Simulation summary

r²SCAN gives one impact of a neutral 5 eV H atom on pristine W(110) (perpendicular incidence, nominal impact point 0.1 Å from the topmost W, incidence axis 0.10 Å from W in the top layer and 1.48 Å from W 2.1 Å below that layer, Ts = 0 K, evaluated at the projectile's force maximum) (remark: not checked against measurements; one trajectory, not a mean; leaves out the loss to the electrons, which may be larger) a potential energy referenced to the undisturbed surface and a distant projectile of 5.02 eV.

r²SCAN predicts that one impact of a neutral 15 eV Ar atom on fluorinated monoclinic HfO2(-111) at a coverage of 18.3 F nm⁻² (incident along the normal, aimed at a point 0.1 Å from the highest atom, which is F, on a line that passes 0.08 Å from F 1.8 Å above the top and 0.69 Å from Hf at the top, slab at 0 K, at the moment of the greatest force on the projectile) (remark: not checked against measurements; one trajectory, not a mean) has a potential energy referenced to the undisturbed surface and a distant projectile of 8.09 eV.

r2SCAN+rVV10 on r2SCAN geometries gives one impact of a neutral 35 eV Ar atom on Cl-passivated 2×1 Si(100) surface with each dimer atom capped by a single Cl (incident along the normal, aimed at a point 0.1 Å from the middle of the widest gap between the top atoms, on a line that passes 1.90 Å from Si 1.2 Å below the top and 0.15 Å from Si 2.5 Å below the top, slab at 0 K, at the moment of the greatest force on the projectile) (remark: not checked against measurements; one trajectory, not a mean) a potential energy referenced to the undisturbed surface and a distant projectile of 18.04 eV.

RPBE on r2SCAN geometries predicts that one impact of a neutral 6.8 eV Xe atom on pristine Pt(111) (configuration of maximum force on the projectile, approach at 30° from perpendicular, extrapolated incoming path passing two first-layer Pt atoms at 1.38 and 1.69 Å, target temperature 0 K) (remark: not checked against measurements; one trajectory, not a mean) has a potential energy referenced to the undisturbed surface and a distant projectile of 4.78 eV.

RPBE on r2SCAN geometries gives one impact of a neutral 5 eV Ar atom on graphite(0001) (incident at 45° from the normal, on a line that passes 1.90 Å from C at the top and 1.47 Å from C at the top, slab at 0 K, at the moment of the greatest force on the projectile) (remark: not checked against measurements; one trajectory, not a mean) a potential energy referenced to the undisturbed surface and a distant projectile of 2.04 eV.

PBEsol on r2SCAN geometries gives one impact of a neutral 15 eV Ar atom on monolayer of MoS2 (incident along the normal, aimed at a point 0.1 Å from the middle of the widest gap between the top atoms, on a line that passes 1.73 Å from S at the top and 1.87 Å from S at the top, slab at 0 K, at the moment of the greatest force on the projectile) (remark: not checked against measurements; one trajectory, not a mean) a potential energy referenced to the undisturbed surface and a distant projectile of 7.56 eV.

r²SCAN predicts that one impact of a neutral 50 eV Ar atom on pristine Cu(111) (incident along the normal, aimed at a point 0.1 Å from the middle of the widest gap between the top atoms, on a line that passes 1.36 Å from Cu at the top and 1.47 Å from Cu at the top, slab at 0 K, at the moment of the greatest force on the projectile) (remark: not checked against measurements; one trajectory, not a mean) has a potential energy referenced to the undisturbed surface and a distant projectile of 18.22 eV.

r²SCAN predicts that one impact of a neutral 50 eV Ar atom on Si0.5Ge0.5(100)-(2×1), with one Cl on each dimer atom (incident along the normal, aimed at a point 0.1 Å from the middle of the widest gap between the top atoms, on a line that passes 1.85 Å from Ge 1.2 Å below the top and 0.23 Å from Ge 2.5 Å below the top, slab at 0 K, at the moment of the greatest force on the projectile) (remark: not checked against measurements; one trajectory, not a mean) has a potential energy referenced to the undisturbed surface and a distant projectile of 34.23 eV.

RPBE on r2SCAN geometries gives one impact of a neutral 15 eV Ar atom on rearranged amorphous Si3N4 with NH2 and NH groups (incident along the normal, aimed at a point 0.1 Å from the middle of the widest gap between the top atoms, on a line that passes 1.87 Å from H 2.1 Å below the top and 0.54 Å from N 3.1 Å below the top, slab at 0 K, at the moment of the greatest force on the projectile) (remark: not checked against measurements; one trajectory, not a mean; a learned potential made the glass) a potential energy referenced to the undisturbed surface and a distant projectile of 6.66 eV.